Calculations on layered perovskite TiLaLiO4 (-1.5% (001) biaxial strain) with PBE+D3(BJ) yield an energy relative to the unstrained structure of 2.268 meV atom⁻¹ and an average of the two in-plane principal stresses (tension taken as positive) of -2.066 GPa.